DFT results

formula & space group & case & theory & remark & result \\
\hline
an isolated pair of neutral Be and Tl atoms & - & lowest electronic state found, relative to the separate atoms & scalar-relativistic Hartree-Fock & not checked against measurements; lacks spin-orbit coupling, which matters here & interatomic potential at 0.7 Å 199.7 eV; interatomic potential at 0.8 Å 123.3 eV; interatomic potential at 0.9 Å 77.89 eV; interatomic potential at 1 Å 50.59 eV; interatomic potential at 1.1 Å 33.70 eV; interatomic potential at 1.2 Å 22.86 eV \\
Mo(110) with half a monolayer of O adsorbed at three-fold hollows in a (2×1) pattern & - & O atom (bonded to C, and to 2 Mo of the surface) of intact adsorbed tricarbonyl(1,3-cyclohexadiene)ruthenium, adsorption density 0.89 nm⁻² & r2SCAN ΔSCF on r2SCAN+rVV10 geometries & not checked against measurements; at best metastable, as a reacted form is lower & core-level O 1s binding-energy shift (relative to O bonded to C in gaseous Ru(chd)(CO)3, after adding the adsorbate-free surface's work function) -2.67 eV; initial-state part of the O 1s shift (relative to O bonded to C in gaseous Ru(chd)(CO)3, after adding the adsorbate-free surface's work function) 0.36 eV; final-state (screening) part of the O 1s shift (relative to O bonded to C in gaseous Ru(chd)(CO)3, after adding the adsorbate-free surface's work function) -3.03 eV \\
SiH2Cl adsorbed on Si-terminated CoSi2(111) & - & - & RPBE//rev-vdW-DF2 & the same calculation in rev-vdW-DF2 missed its lab check & formation energy E_f with respect to gaseous SiH₄, HCl and H₂ -1.10 eV \\
bare Ir(111) & - & Si atom (bonded to O and 3 C) of intact adsorbed SiMe3(OMe), coverage 0.98 per nm² & RPBE ΔSCF on r2SCAN+rVV10 geometries & not checked against measurements & core-level Si 2p3/2 binding-energy shift (relative to Si bonded to O and 3 C in gaseous SiMe3(OMe), after adding the adsorbate-free surface's work function) -0.08 eV \\
a-In–Ga–Zn–O with cation ratio In:Ga:Zn = 2:3:1 & - & O atom (neighbours Ga at 1.90 Å (which has 3 O), Ga at 1.96 Å (5 O), In at 2.13 Å (5 O); 2.66 Å from the defect) at an O vacancy holding two H (charge +1; as H2; the missing O was bonded to 1 In, 2 Ga and 1 Zn; nearest metals Ga at 2.1 Å, Ga at 2.3 Å, In at 2.4 Å, Zn at 2.8 Å and Ga at 3.4 Å) & LAK on r2SCAN geometries & not checked against measurements; a learned potential made the glass; this form is never the stable one in HSE06 & ¹⁷O isotropic hfcc -54.2 MHz; smallest-magnitude ¹⁷O A-tensor principal component -44.1 MHz; intermediate-magnitude principal value of the ¹⁷O hyperfine tensor -44.5 MHz; ¹⁷O hyperfine coupling A_zz (largest-magnitude principal value) -74.1 MHz \\
hydroxylated wurtzite ZnO(0001), with 5.6 bridging OH per nm² & - & C atom (in C6H18N3Sn; bonded to 3 H and N; one of 6 alike) of the adsorbed product of the step O-H* + Sn(NMe2)4 → O-Sn(NMe2)3* + HNMe2, coverage 0.92 per nm² & PBEsol ΔSCF on r2SCAN+rVV10 geometries & not checked against measurements; the slab has an unscreened polarization field; the product may have lower forms & C 1s BE shift vs. C bonded to 3 H and N in Sn(NMe2)4(g) -1.99 eV \\
Ru & P6₃/mmc & freestanding [2-1-10]-oriented nanowire, 1.51 nm in diameter,, 36 atoms per unit cell & DFT-r2SCAN & not checked against measurements; magnetic here, unlike the bulk, perhaps spuriously & excess energy with respect to bulk at 0 K 0.728 eV per atom; energy relative to bulk, normalised to the nominal surface area (T = 0 K) 3.26 J/m² \\
near-interface Si dangling bond backed by three Si, Al₂O₃ on Si(001) & - & 0.5 Å into the Si from interface 2, the lower (001) face of Si against Al2O3, total charge +1, reaction: Si-H + H on an anion → bare Si + H2 & DFT-r2SCAN & one path at one site in one model; the same calculation in HSE06 missed its lab check & activation barrier in the forward direction 1.83 eV; reverse reaction barrier 0.22 eV; reaction energy 1.61 eV \\
interstitial-type O defect near the boundary of non-crystalline HfO₂ on non-crystalline InGaZn₄O₇ & - & 7.1 Å into the amorphous InGaZn4O7 from interface 1, bonded to 1 In + 1 O + 1 Zn at charge 0, bonded to 1 Ga + 1 In + 1 Zn at charge -2, Fermi level at the VBM of amorphous InGaZn4O7, against O2 molecules & DFT-HSE06 & one site in one model; not checked against measurements & defect formation energy in charge state 0 0.82 eV \\
silicon-doped HfO₂ in the polar Pca2_1 phase, Si on 6.25% of cation sites & - & epitaxially strained to the (111) plane of the polar phase at 0% biaxial strain, in its own lowest-energy orientation, single Hf₃₀Si₂O₆₄ SQS & HSE06 on r2SCAN+rVV10 geometries & not checked against measurements & calculated E_g (counting any defect levels) 6.1 eV \\
Si in place of one Ru atom 4.2 Å below the Ru/Si-terminated CsCl-type RuSi(110) surface & - & - & BEEF-vdW on rescaled rev-vdW-DF2 geometries & the same calculation in rev-vdW-DF2 missed its lab check on pure metals & energy to replace one ruthenium atom with silicon using the elemental solids as reservoirs 3.47 eV \\
GaSb & F-43m & substitutional Mn on the Ga sublattice at an anti-phase boundary on (110), in the q = -1 charge state & DFT-r2SCAN & - & μ(Mn) at the nearest site to the fault plane 4.40 μ_B; magnetic moment of Mn far from the fault 4.42 μ_B \\
4H-SiC/SiO₂ heterostructure formed on the polar faces (model no. 2) & - & O atom (bonded to 1 C at 1.46 Å and 1 Si at 1.63 Å with an angle of 128°; 0.7 Å into the amorphous SiO2 from the interface at the C face (000-1) of 4H-SiC) in a stack & HSE06 ΔSCF & atoms' shifts narrowly missed their lab check; one small model of the interface & E_B − ⟨E_B⟩ for O 1s (average taken inside the amorphous SiO₂) -0.36 eV \\
surface reaction SiBr₂Cl₂_ads → SiBr₂Cl_ads + Cl_ads on tetragonal MoSi₂(110) terminated by both Mo and Si atoms & - & - & harmonic transition-state theory on rev-vdW-DF2 & this method missed its lab check on barriers; the barrier may be too low, as DFT didn't follow the whole path & log10(k_f/s⁻¹) at 200 °C 8.7; log10(k_f/s⁻¹) at 300 °C 9.4; log10(k_f/s⁻¹) at 400 °C 9.9; log10 of the reverse rate coefficient in s⁻¹ per surface site at 300 °C, for unit coverages of the reacting species 4.0; log10 of the reaction probability per gas-surface collision at 300 °C 0.0 \\
gas-phase reaction AlH2(N(CH3)2) → AlH(N(CH3)2) + H & - & - & RPBE//PBE0-D3(BJ) & not checked against measurements & reaction enthalpy at 298 K 328.5 kJ mol⁻¹ \\
ZrO₂ in the polar orthorhombic Pca2_1 structure with Nb replacing 12.5% of the cations and 3.12% of the cation sites left empty for charge compensation & - & zero external stress, one special quasi-random Zr₂₇Nb₄O₆₄ cell, domain-wall-free switching with interchange of the spacer and polar layers & HSE06 on r2SCAN+rVV10 geometries & not checked against measurements & ferroelectric switching barrier 37.0 meV per formula unit \\
atomic N adsorbed on hydroxylated monoclinic HfO2(-111), with 2.3 terminal OH and 2.3 bridging OH per nm² & - & 0.76/nm² coverage & HSE06-D3//r2SCAN+rVV10 & not checked against measurements; a bond of the surface opens & E_ad (negative values indicate attraction to the surface) -1.72 eV; adsorption energy referenced to half a gas-phase N₂ molecule 3.19 eV \\
amorphous Si₃N₄ film surface with NH₂ and NH site densities of 4.3 and 4.3 nm⁻², respectively & - & reaction Mo(cht)(CO)3 → Mo(cht)(CO)2* + CO (Mo(cht)(CO)3 = tricarbonyl(cycloheptatriene)molybdenum) at a full inhibitor layer of acetylacetone (enol) (bound by Hacac + NH2* → C5H7O2* + NH3; 3.4 per nm²), supercell area of 1.16 nm² & HSE06-D3(BJ)//r2SCAN+rVV10 & not checked against measurements; from a constrained structure, not a true saddle; its edge-sharing tetrahedra may be unusually reactive; one patch of a glass that a learned potential made; the slab has a lower form & energy of the transition state with respect to the separated reactants 5.72 eV; activation barrier relative to the adsorbed state 6.37 eV; transition-state energy difference between the inhibited and uninhibited surfaces (inhibited − uninhibited, each at its best site) 5.23 eV \\
oxygen vacancy in amorphous InGaZnO₄ (cooling rate 3 K/ps) & - & 168-atom supercell, sample 8, E_F at the CBM, referenced to ½O₂ & DD-PBE0 & a learned potential made the glass; not checked against measurements; corrected for the glass's own relaxation & formation energy at the most stable site in charge state +2 2.92 eV \\
CH₃Cl on Si-terminated C54-TiSi₂(111) & - & - & rev-vdW-DF2 & this method missed its lab check & adsorption energy, with more negative values meaning stronger binding -0.31 eV; formation energy E_f with respect to gaseous CH₄, HCl and H₂ 0.54 eV \\
co-substituted B/Sc pair on two Al sites at the 180° ferroelectric domain wall parallel to (11-20) in wurtzite AlN & - & one defect pair per 107 Å² of armchair inversion boundary, overall charge 0, nonpolar parent-cell positions (0.333, 0.667, 0) and (-0.333, 0.333, -0.5) & PBEsol on r2SCAN+rVV10 geometries & not checked against measurements & E_bind (defect–wall, positive when attractive) 0.111 eV; abs(E_domain 1 − E_domain 2) of the defect 0.084 eV \\
wurtzite AlN co-doped with Zn (16.7% of cation sites) and Ti (16.7% of cation sites) & - & (0001) layer biaxially strained by -1%, one Al₃₂Zn₈Ti₈N₄₈ quasirandom cell, no configurational averaging & r2SCAN+rVV10 & not checked against measurements & a lattice parameter 3.132 Å; c-axis length 5.069 Å \\
gaseous GaMe2(NEtMe) & - & name: (ethylmethylamido)dimethylgallium & PBE0-D3(BJ)//ωB97X-D3(BJ) & - & vertical IP 7.66 eV \\
an adlayer of CN on Rh(211) & - & 1.07 nm² cell & r2SCAN+rVV10//rev-vdW-DF2 & the slab's lower magnetic state isn't used & Ē_f per adsorbate (θ = 9.4 nm⁻², zero of energy: CH₄(g), NH₃(g), H₂(g)) 2.44 eV; Ē_f per adsorbate (θ = 10.3 nm⁻², zero of energy: CH₄(g), NH₃(g), H₂(g)) 2.55 eV; Ē_f per adsorbate (θ = 11.2 nm⁻², zero of energy: CH₄(g), NH₃(g), H₂(g)) 2.76 eV \\
SrAu₂In₂ & Pnma & relaxed using the r2SCAN functional, b the shortest axis and c the longest & LAK + Boltzmann transport with a constant relaxation time & the same calculation in r2SCAN missed its lab check on Hall coefficients for a constant mean free path & weak-field ordinary Hall coefficient at 295 K with the magnetic field along the a axis 1.61 ×10⁻¹⁰ m³/C; low-field ordinary Hall constant at 295 K for a field applied along the b direction (positive if hole-like) -0.957 ×10⁻¹⁰ m³/C; ordinary part of the weak-field Hall coefficient at 295 K for H//c (R_H < 0 if electron-like) 3.58 ×10⁻¹⁰ m³/C; directionally averaged low-field Hall coefficient R_0 at T = 295 K 1.41 ×10⁻¹⁰ m³/C \\
wurtzite AlN & P63mc & vacancy of N, charge 0, spin 1/2, about Cs symmetry, nucleus: N with 4 Al at 1.88 to 1.90 Å, 4.82 Å from the atom with the most spin, mean of 2 alike & r2SCAN on HSE06 geometries & in a test radical the isotropic part was over 25% off the all-electron value & isotropic ¹⁴N hfcc 16.5 MHz; ¹⁴N dipolar HFCC A_dip (A∥ = A_iso + 2A_dip) 1.65 MHz \\
the aqueous equilibrium [WF5(OH)] + HF ⇌ [WF6(H2O)] & - & - & DLPNO-CCSD(T)/CBS//B3LYP-D4 plus ωB97M-V/SMD solvation with no outer waters & not checked against measurements, and ωB97M-V/SMD's mean absolute error on binding constants is 8.1 log units & log K_eq at 25 °C -5.1 \\
dehydrated a-SiO₂ (1.4 free OH nm⁻², strained and exposed Si) & - & reaction PH2(tBu) → PH(tBu)* + H* (opening one of the surface's Si-O bonds; PH2(tBu) = (tert-butyl)phosphine), at a gas pressure of 10 Pa, in a 1.45 nm² simulation cell & transition-state theory on optB88-vdW//r2SCAN+rVV10 & r2SCAN+rVV10 missed its lab check on sticking probabilities; one patch of a glass that a learned potential made; the product can fall back, so it assumes a further step that takes 1 s; the slab has a lower form; with estimated vibrations & log10(r_net / s⁻¹) per site at 150 °C, competing reactions neglected -6.1; log10(r_net / s⁻¹) per site at 250 °C, competing reactions neglected -6.3; log10(r_net / s⁻¹) per site at 350 °C, competing reactions neglected -7.3; log10(r_net / s⁻¹) per site at 450 °C, competing reactions neglected -8.1 \\
sinoite (Si₂N₂O) & - & B_{Si}-V_{N} complex, in the q = 0 charge state & DFT-r2SCAN & such values missed their lab check & initial-state O 1s BE shift vs. pristine bulk (one atom, 1.8 Å from defect center) 0.31 eV; initial-state N 1s BE shift vs. pristine bulk (one atom, 1.9 Å from defect center) 0.33 eV; initial-state N 1s BE shift vs. pristine bulk (one atom, 2.0 Å from defect center) -0.04 eV; initial-state Si 2p BE shift vs. pristine bulk (one atom, 2.4 Å from defect center) 0.09 eV; initial-state Si 2p BE shift vs. pristine bulk (one atom, 2.5 Å from defect center) 0.10 eV; initial-state Si 2p BE shift vs. pristine bulk (one atom, 2.8 Å from defect center) 0.13 eV \\
silicon-rich hydrogenated amorphous silicon nitride (SiN:H) with 13% H (modelled as Si52N56H16) & - & reaction Si-N + H2O → Si-OH + H-N of one molecule with one Si-N bond, at one 1.75 Å bond picked as typical, with the attacked Si bonded to 1 H and 3 N, and the leaving N to 3 Si at angles of 108° and 125° to the bond & rev-vdW-DF2 on r2SCAN+rVV10 geometries & barely checked against measurements; the glass is a bond-switching model; probably about 0.2 eV too low, to judge by coupled cluster on molecules; the attacked bond doesn't fully break & relative TS energy ΔE_TS (w.r.t. the gas-phase reactant and guest-free glass) 1.27 eV \\
[Ag(NH₃)₃]+ in aqueous media & - & distorted T-shaped, singlet & ωB97M-V/SMD//B3LYP-D4 with no outer waters & - & lowest Wiberg bond order from Ag to ammonia 0.10; highest Wiberg bond order from Ag to ammonia 0.24 \\
excess fluorine atom in a-Ti₃₅Si₂₂N₄₃ & - & in one cell, at the most stable site, with nearby atoms Ti 1.99, Ti 2.10, N 2.69 Å away, without zero-point energy & PBEsol on rescaled r2SCAN geometries & not checked against measurements; a learned potential made the glass & E_sol (most stable site, per atom, vs. F₂ gas) -4.33 eV \\